First-principles data

monoclinic SnGeS2Se2 (C2/m) / LDA / lowest optical phonon at the zone centre (negative if imaginary) 73.92 cm⁻¹
hexagonal VNbC2 (P-6m2) / PBEsol / lowest optical phonon at the zone centre (negative if imaginary) 180.7 cm⁻¹
trigonal Au2CuSn3 (P-3m1) / PBEsol / lowest optical phonon at the zone centre (negative if imaginary) 34.24 cm⁻¹
rhombohedral Hf3TiC4 (R-3m) / SevenNet-l3i5 (machine-learned potential) / lowest optical phonon at the zone centre (negative if imaginary) 90.82 cm⁻¹
ScZnAlO4 (R3m) / PBEsol / lowest optical phonon at the zone centre (negative if imaginary) 107.0 cm⁻¹
ScNbInC (P63mc) / SevenNet-0 (machine-learned potential) / lowest optical phonon at the zone centre (negative if imaginary) 40.46 cm⁻¹
rhombohedral Ru4Co3 (R-3m) / SevenNet-l3i5 (machine-learned potential) / lowest optical phonon at the zone centre (negative if imaginary) 43.04 cm⁻¹
orthorhombic InGaAlAs3 (Imm2) / PET-OMAD-S (machine-learned potential) / lowest optical phonon at the zone centre (negative if imaginary) 53.53 cm⁻¹
rhombohedral GeBiSbTe4 (R3m) / LDA / lowest optical phonon at the zone centre (negative if imaginary) 42.06 cm⁻¹
tetragonal Mn2ZnAl (P4/mmm) / PET-OMat-S (machine-learned potential) / lowest optical phonon at the zone centre (negative if imaginary) 162.0 cm⁻¹
orthorhombic Zn2Al3 (Immm) / PET-MAD-S 1.6 (machine-learned potential) / lowest optical phonon at the zone centre (negative if imaginary) 62.73 cm⁻¹
trigonal B2NP (P3m1) / PBE / lowest optical phonon at the zone centre (negative if imaginary) 274.7 cm⁻¹
GaNbSi2 (P21) / MACE-MPA-0 (machine-learned potential) / lowest optical phonon at the zone centre (negative if imaginary) 48.93 cm⁻¹
monoclinic Hf4CN3 (C2/m) / SevenNet-0 (machine-learned potential) / lowest optical phonon at the zone centre (negative if imaginary) 89.88 cm⁻¹
orthorhombic Hf2Ti2NbN5 (Imm2) / SevenNet-0 (machine-learned potential) / lowest optical phonon at the zone centre (negative if imaginary) -59.07 cm⁻¹
Ga2AlAsSb2 (Imm2) / PET-MAD-S 1.6+D3(BJ) (machine-learned potential) / lowest optical phonon at the zone centre (negative if imaginary) 60.03 cm⁻¹
monoclinic Li2Au5 (C2/m) / PET-OMAD-S (machine-learned potential) / lowest optical phonon at the zone centre (negative if imaginary) 41.88 cm⁻¹
trigonal Ti2TaW3 (P3m1) / PET-OMAD-S (machine-learned potential) / lowest optical phonon at the zone centre (negative if imaginary) 112.7 cm⁻¹
rhombohedral Al2PAs (R3m) / PBEsol / lowest optical phonon at the zone centre (negative if imaginary) 85.09 cm⁻¹ / mean electronic relative permittivity 8.911 / long-wavelength refractive index (mean over directions) 2.985 / birefringence (extraordinary less ordinary index) 0.000
trigonal ZnSiN2 (zinc silicon nitride) (P3m1) / optB88-vdW / lowest optical phonon at the zone centre (negative if imaginary) 164.6 cm⁻¹
Co2PtPd (Pmmm) / PET-OMat-S (machine-learned potential) / lowest optical phonon at the zone centre (negative if imaginary) 91.16 cm⁻¹
tetragonal Ni2CuZn3 (P4/mmm) / PBEsol / lowest optical phonon at the zone centre (negative if imaginary) 108.0 cm⁻¹
orthorhombic FeCoNi2 (Pmm2) / PBE / lowest optical phonon at the zone centre (negative if imaginary) 122.3 cm⁻¹
orthorhombic W3GeSi5 (Fmm2) / SevenNet-l3i5 (machine-learned potential) / lowest optical phonon at the zone centre (negative if imaginary) 67.45 cm⁻¹
TiIrSi2 (Pmn21) / PET-OMat-S (machine-learned potential) / lowest optical phonon at the zone centre (negative if imaginary) 34.05 cm⁻¹
rhombohedral TlBiSeTe (R3m) / LDA / lowest optical phonon at the zone centre (negative if imaginary) 51.38 cm⁻¹
tetragonal MnFePdNi (P4mm) / PBEsol / lowest optical phonon at the zone centre (negative if imaginary) 119.1 cm⁻¹
Ni2GeSi (Pmc21) / PBEsol / lowest optical phonon at the zone centre (negative if imaginary) 127.3 cm⁻¹
tetragonal Ru2GeSi (P4/mmm) / PBEsol / lowest optical phonon at the zone centre (negative if imaginary) 119.4 cm⁻¹
trigonal SnGe2SeTe2 (P3m1) / LDA / lowest optical phonon at the zone centre (negative if imaginary) 54.45 cm⁻¹
HfZrN2 (C2/m) / PBE / lowest optical phonon at the zone centre (negative if imaginary) 133.4 cm⁻¹
HfPt2Se5Te (Cm) / PET-OMat-S (machine-learned potential) (remark: doubtful: it relaxed to a cell whose proportions differ from the given one's by over 8%) / lowest optical phonon at the zone centre (negative if imaginary) 44.71 cm⁻¹